Computed values

[PBEsol on HSE06 geometries] 4H-CSi (P63mc), Ti_Si defect, 4H polytype, charge -1, spin 1/2, on the quasi-cubic site of Si, about C1 symmetry, nucleus: Ti with 4 C at 2.02 to 2.12 Å, part of the defect and with the most spin (remark: transition-metal guests' couplings missed their lab check; not fully relaxed; sensitive to the k-mesh; much of the isotropic part may be the PAW potential's error; the orbital term is left out, and may be large): isotropic part of the ⁴⁷Ti hyperfine tensor = 15.6 MHz
[PBEsol on HSE06 geometries] rutile O2Ti, Ga_Ti defect, charge +1, spin 1, about Cs symmetry, nucleus: Ti with 6 O at 1.83 to 2.13 Å, 2.12 Å from the atom with the most spin: isotropic part of the ⁴⁷Ti hyperfine tensor = 2.25 MHz, anisotropic HFCC b(⁴⁷Ti) in A∥ = A_iso + 2b = -0.05 MHz, e²qQ/h of ⁴⁷Ti = 11.9 MHz, spin density integrated over the atom's Voronoi cell = -0.032 electrons
[DD-PBE0 on HSE06 geometries] monoclinic HfO2 (P21/c), Ti_i defect, charge -1, spin 1/2, about C1 symmetry, nucleus: Ti with 6 O at 2.05 to 2.64 Å and 3 Hf at 2.51 to 2.79 Å, part of the defect and with the most spin (remark: transition-metal guests' couplings missed their lab check; much of the isotropic part may be the PAW potential's error; the orbital term is left out, and may be large): isotropic part of the ⁴⁷Ti hyperfine tensor = -15.9 MHz
[DD-PBE0 on HSE06 geometries] HfZrO4 (Pc), Ti on Hf's site, polar orthorhombic phase, Hf and Zr in alternate (001) planes, charge -1, spin 1/2, about C1 symmetry, nucleus: Ti with 7 O at 2.03 to 2.42 Å, part of the defect and with the most spin (remark: transition-metal guests' couplings missed their lab check; much of the isotropic part may be the PAW potential's error; the orbital term is left out, and may be large): isotropic part of the ⁴⁷Ti hyperfine tensor = 42.8 MHz
[DD-PBE0 on HSE06 geometries] tetragonal O3SrTi, Cu_Ti defect, charge -2, spin 1/2, about C1 symmetry, nucleus: Ti with 6 O at 1.80 to 2.06 Å, 3.86 Å from the atom with the most spin (remark: hardly checked against measurements for such a metal; some of the distortion may be the host's own): isotropic part of the ⁴⁷Ti hyperfine tensor = -3.51 MHz, anisotropic HFCC b(⁴⁷Ti) in A∥ = A_iso + 2b = -0.40 MHz
[HSE06] Si, Ti_Si defect, charge -1, spin 1/2, about D2d symmetry, nucleus: Ti with 4 Si at 2.50 Å, part of the defect and with the most spin (remark: transition-metal guests' couplings missed their lab check; sensitive to the k-mesh; much of the isotropic part may be the PAW potential's error; the orbital term is left out, and may be large): isotropic part of the ⁴⁷Ti hyperfine tensor = 16.9 MHz
[PBEsol on HSE06 geometries] GaN, Ti_i defect, charge +2, spin 1, about C3v symmetry, nucleus: Ti with 6 N at 2.12 to 2.34 Å and 6 Ga at 2.34 to 2.65 Å, part of the defect and with the most spin (remark: transition-metal guests' couplings missed their lab check; much of the isotropic part may be the PAW potential's error; the orbital term is left out, and may be large): isotropic part of the ⁴⁷Ti hyperfine tensor = 22.5 MHz